crystal & space group & system & method & remark & result \\
\hline
ordered Sn0.2Si0.8C & No. 156 & - & DFT (PBE) & - & electron band mass 0.33 mₑ \\
GaAlO3 & No. 8 & -4.5% (001) biaxial strain & DFT (PBEsol) & doubtful & reciprocal of the direction-averaged inverse hole effective mass 2.463 mₑ \\
LaNi2PbSi & I4mm & - & DFT (r2SCAN) & - & average volume per atom 19.2 Å3/atom \\
GaB5As6 & No. 25 & -3% strain applied along the [001] axis & DFT (r2SCAN) & - & strain-induced change in total energy 9.238 meV/atom; uniaxial stress (+ tensile, − compressive) -6.396 GPa \\